Simulation summary

SrNiSO6 in P312, -0.5% biaxial strain in the (0001) plane by Hartree-Fock => calculated energy band gap 11.70 eV
Cd2SnS2Te in P3m1 by PET-MAD-S 1.6 (machine-learned potential) => minimum optical phonon frequency ω_min at the Γ point (imaginary modes negative) 40.23 cm-1